DFT results

4H-SiC (P63mc) with Pb on 6.25% of the C sites (3.0×10²¹ cm⁻³), periodic array of neutral dopants, site beside 4 Si (hexagonal), at the undoped r2SCAN lattice, site symmetry 3m, no spin-orbit coupling | TASK on r²SCAN geometries (remark: not checked against measurements; the structure may be peculiar to so small a cell; another form is close in energy, and other methods may prefer it; the doped cell is a semimetal) | computed second-lowest gap impurity band, mean position relative to the valence band maximum: 2.23 eV | computed bottom of the second-lowest impurity band in the gap above the valence band edge: 1.62 eV | computed maximum energy of the second-lowest defect band in the gap above the VBM: 3.31 eV | fractional occupancy of the second-lowest impurity band within the band gap: 81 % | Pb site projection of the second-lowest in-gap defect band: 32 % | projection onto Pb's neighbours of the second-lowest in-gap impurity band: 24 %
I-substituted In₂O₃ (Ia-3, 4.17% of the O sublattice, dopant concentration 1.9×10²¹ cm⁻³), periodic dopants in charge state q = 0, undoped lattice parameters from r2SCAN, w/o SOC | LAK on r²SCAN geometries (remark: not checked against measurements) | computed second-lowest gap impurity band, mean position relative to the valence band maximum: 0.61 eV | computed bottom of the second-lowest impurity band in the gap above the valence band edge: 0.56 eV | computed maximum energy of the second-lowest defect band in the gap above the VBM: 0.66 eV | fractional occupancy of the second-lowest impurity band within the band gap: 100 % | I site projection of the second-lowest in-gap defect band: 25 % | projection onto I's neighbours of the second-lowest in-gap impurity band: 4 %